Computed values

r²SCAN predicts that the Pt<sub>3</sub>Ni<sub>2</sub>Au(110) surface (space group P4/mmm) (d<sub>slab</sub> = 7.7 Å) has a net moment of 0.48 μB/atom.